cubic CdO2 (Pa-3) by WC -> longitudinal speed of sound in a polycrystal 5.241 km/s, transverse speed of sound in a polycrystal 2.409 km/s, elastic Debye temperature 348.2 K
InNiCoSb (Pmma, orthorhombic) by r²SCAN -> longitudinal speed of sound in a polycrystal 4.599 km/s, transverse speed of sound in a polycrystal 2.429 km/s, elastic Debye temperature 313.1 K
Hf4Ti2Si3Ge (Amm2) by PBEsol -> longitudinal speed of sound in a polycrystal 5.524 km/s, transverse speed of sound in a polycrystal 3.298 km/s, elastic Debye temperature 422.9 K
Ba2SrCaSe3S (Pm) by PBEsol -> longitudinal speed of sound in a polycrystal 4.206 km/s, transverse speed of sound in a polycrystal 2.417 km/s, elastic Debye temperature 256.3 K